B2GP-PLYP-D3(BJ)//ωB97X-D3(BJ) run on gas-phase dissociative ionization e⁻ + La(NH2)(NEtMe)2 → La(NH2)(NEtMe) + NEtMe⁺ (rearranged) + 2 e⁻ (remark: not checked against measurements) finished: thermochemical threshold energy at 0 K = 8.68 eV
PBE0-D3(BJ)//ωB97X-D3(BJ) run on gas-phase dissociative electron attachment e⁻ + TeMe(OtBu) → TeMe + OtBu⁻ (remark: not checked against measurements) finished: thermochemical threshold energy at 0 K = 0.42 eV
PBE0-D3(BJ)//ωB97X-D3(BJ) run on the gas-phase dissociative electron attachment e⁻ + PdCp2 → PdCp⁻ (rearranged) + Cp (remark: not checked against measurements; a ground state's spin is unsure) finished: thermochemical threshold energy at 0 K = 1.20 eV
r2SCAN-D4//ωB97X-D3(BJ) run on gas-phase dissociative ionization e⁻ + VH(vinyl)3 → V(vinyl)3 + H⁺ + 2 e⁻ (remark: not checked against measurements) finished: thermochemical threshold energy at 0 K = 15.71 eV
PBE0-D3(BJ)//ωB97X-D3(BJ) run on electron-attachment-induced NCO loss from gas-phase Sb(NCO)3 giving Sb(NCO)2⁻ (remark: not checked against measurements) finished: thermochemical threshold energy at 0 K = 1.34 eV
CCSD(T)//ωB97X-D3(BJ) run on gas-phase ion-pair formation e⁻ + SnCl2(NEtMe) → SnCl2⁻ + NEtMe⁺ (rearranged) + e⁻ (remark: not checked against measurements) finished: thermochemical threshold energy at 0 K = 4.71 eV
ωB97M-V//ωB97X-D3(BJ) run on the gas-phase dissociative electron attachment e⁻ + SeMe(NEt2) → Se(NEt2) + CH3⁻ (remark: not checked against measurements) finished: thermochemical threshold energy at 0 K = 2.15 eV
CCSD(T)//ωB97X-D3(BJ) run on the gas-phase dissociative ionization e⁻ + ZnEt2(NH3) → ZnEt2 + NH3⁺ + 2 e⁻ (remark: not checked against measurements) finished: thermochemical threshold energy at 0 K = 10.48 eV
r2SCAN-D4//ωB97X-D3(BJ) run on gas-phase dissociative electron attachment e⁻ + Ti(NMe2)3(SMe) → Ti(NMe2)2(SMe) + NMe2⁻ (remark: not checked against measurements) finished: thermochemical threshold energy at 0 K = 2.97 eV
PBE0-D3(BJ)//ωB97X-D3(BJ) run on gas-phase dissociative electron attachment e⁻ + LaCl2(NEt2) → LaCl(NEt2) + Cl⁻ (remark: not checked against measurements) finished: thermochemical threshold energy at 0 K = 1.76 eV
r2SCAN-D4//ωB97X-D3(BJ) run on the gas-phase ion-pair formation e⁻ + CrO2H(NMe2) → CrO2(NMe2)⁺ + H⁻ + e⁻ (remark: not checked against measurements; the double hybrid and the other functionals disagree) finished: thermochemical threshold energy at 0 K = 10.40 eV
B2GP-PLYP-D3(BJ)//ωB97X-D3(BJ) run on gas-phase dissociative ionization e⁻ + P(OH)(OiPr)2 → P(OiPr)2⁺ + OH + 2 e⁻ (remark: not checked against measurements) finished: thermochemical threshold energy at 0 K = 10.33 eV
ωB97M-V//ωB97X-D3(BJ) run on the gas-phase ion-pair formation e⁻ + Mn(OH)(acac) → Mn(OH)⁺ + acac⁻ + e⁻, acac: acetylacetonato (remark: not checked against measurements) finished: thermochemical threshold energy at 0 K = 9.14 eV
CCSD(T)//ωB97X-D3(BJ) run on gas-phase dissociative electron attachment e⁻ + GeMe2(CF3) → GeMe2⁻ + CF3 (remark: not checked against measurements) finished: thermochemical threshold energy at 0 K = 1.61 eV
PBE0-D3(BJ)//ωB97X-D3(BJ) run on gas-phase dissociative ionization e⁻ + Ge(OH)(iPr-amd) → Ge(iPr-amd) + OH⁺ + 2 e⁻, iPr-amd: N,N'-diisopropylacetamidinato (remark: not checked against measurements) finished: thermochemical threshold energy at 0 K = 16.93 eV
B2GP-PLYP-D3(BJ)//ωB97X-D3(BJ) run on gas-phase dissociative ionization e⁻ + Ga(NMe2)2 → Ga(NMe2) + NMe2⁺ (rearranged) + 2 e⁻ (remark: not checked against measurements) finished: thermochemical threshold energy at 0 K = 6.81 eV
PBE0-D3(BJ)//ωB97X-D3(BJ) run on gas-phase dissociative ionization e⁻ + ZrCl3(dmae) → ZrCl3⁺ + dmae + 2 e⁻, dmae: 2-dimethylaminoethoxo (remark: not checked against measurements) finished: thermochemical threshold energy at 0 K = 13.14 eV
CCSD(T)//ωB97X-D3(BJ) run on gas-phase dissociative electron attachment e⁻ + Y(OH)(OEt)2 → Y(OH)(OEt)⁻ + OEt (remark: not checked against measurements; a structure keeps a stray imaginary mode) finished: thermochemical threshold energy at 0 K = 3.90 eV
CCSD(T)//ωB97X-D3(BJ) run on gas-phase dissociative electron attachment e⁻ + GeHEt3 → GeHEt2⁻ + C2H5 (remark: not checked against measurements) finished: thermochemical threshold energy at 0 K = 1.92 eV
B2GP-PLYP-D3(BJ)//ωB97X-D3(BJ) run on gas-phase electron-impact dissociative ionization Co(CF3)(CO)3 + e⁻ → CO⁺ + Co(CF3)(CO)2 + 2e⁻ (remark: not checked against measurements; a ground state's spin is unsure) finished: thermochemical threshold energy at 0 K = 15.88 eV
B2GP-PLYP-D3(BJ)//ωB97X-D3(BJ) run on gas-phase dissociative ionization e⁻ + CoCp(CO)(SMe2) → CoCp(SMe2) + CO⁺ + 2 e⁻ (remark: not checked against measurements; a ground state's spin is unsure) finished: thermochemical threshold energy at 0 K = 16.24 eV
r2SCAN-D4//ωB97X-D3(BJ) run on gas-phase dissociative ionization e⁻ + TaCl3(NMe2) → TaCl3 + NMe2⁺ (rearranged) + 2 e⁻ (remark: not checked against measurements; a ground state's spin is unsure) finished: thermochemical threshold energy at 0 K = 9.67 eV
ωB97M-V//ωB97X-D3(BJ) run on gas-phase dissociative ionization e⁻ + Nb(iPr)F4 → Nb(iPr)F3 + F⁺ + 2 e⁻ (remark: not checked against measurements) finished: thermochemical threshold energy at 0 K = 22.77 eV
r2SCAN-D4//ωB97X-D3(BJ) run on gas-phase dissociative ionization e⁻ + TeMe(OSiMe3) → Te(OSiMe3) + CH3⁺ + 2 e⁻ (remark: not checked against measurements) finished: thermochemical threshold energy at 0 K = 12.19 eV
r2SCAN-D4//ωB97X-D3(BJ) run on gas-phase ion-pair formation e⁻ + Ti(NMe2)2(OH) → Ti(NMe2)(OH)⁻ + NMe2⁺ (rearranged) + e⁻ (remark: not checked against measurements) finished: thermochemical threshold energy at 0 K = 9.22 eV
PBE0-D3(BJ)//ωB97X-D3(BJ) run on gas-phase NbCl4⁺ production via e⁻ + Nb(CF3)Cl4 → NbCl4⁺ + CF3 + 2e⁻ (remark: not checked against measurements) finished: thermochemical threshold energy at 0 K = 9.11 eV
CCSD(T)//ωB97X-D3(BJ) run on dissociative electron attachment to gas-phase WCl5(NH2) forming NH2⁻ and WCl5 (remark: not checked against measurements; some of this molecule's thresholds have a large triples correction) finished: thermochemical threshold energy at 0 K = 1.63 eV
ωB97M-V//ωB97X-D3(BJ) run on the gas-phase dissociative electron attachment e⁻ + CrO2(NMe2)2 → CrO(NMe2)2⁻ + O (remark: not checked against measurements; the double hybrid and the other functionals disagree) finished: thermochemical threshold energy at 0 K = 3.13 eV
r2SCAN-D4//ωB97X-D3(BJ) run on gas-phase dissociative ionization e⁻ + RuH(iPr-amd)(CO)2 → RuH(iPr-amd)(CO) + CO⁺ + 2 e⁻, iPr-amd: N,N'-diisopropylacetamidinato (remark: not checked against measurements) finished: thermochemical threshold energy at 0 K = 16.40 eV
PBE0-D3(BJ)//ωB97X-D3(BJ) run on gas-phase dissociative electron attachment e⁻ + YH(NMe2)2 → Y(NMe2)2 + H⁻ (remark: not checked against measurements) finished: thermochemical threshold energy at 0 K = 2.32 eV
r2SCAN-D4//ωB97X-D3(BJ) run on dissociative electron ionisation of an isolated YCl2(NiPr2) molecule giving neutral YCl(NiPr2), Cl⁺ and 2 outgoing electrons (remark: not checked against measurements) finished: thermochemical threshold energy at 0 K = 18.45 eV
CCSD(T)//ωB97X-D3(BJ) run on gas-phase negative ion formation via e⁻ + Ta(SiH3)F4 → Ta(SiH3)F3 + F⁻ (remark: not checked against measurements) finished: thermochemical threshold energy at 0 K = 2.67 eV